Simulation summary

Compound  Case  Functional  Remark  ΔBE(Ga 2p) relative to the Ga mean in the defect-free film [eV]
a-InGaZnO<sub>4</sub> model prepared by cooling at 3 K/ps  Ga atom (with a share of the trapped electrons; neighbours O at 1.93, 2.02, 2.04 and 2.09 Å; nearest metal In at 2.76 Å; 3.01 Å from the defect) at interstitial H (charge -1; as a hydroxyl; nearest metals Zn at 2.3 Å, Zn at 2.5 Å, In at 2.6 Å, In at 2.6 Å and Ga at 3.0 Å)  r²SCAN ΔSCF  not checked against measurements; a learned potential made the glass; it may ionize in a larger cell; metals trap two of the electrons, and in HSE06 such forms are almost never as stable as charge +1; without the cell's charged background, about 0.2 eV higher per unit of positive charge  -0.55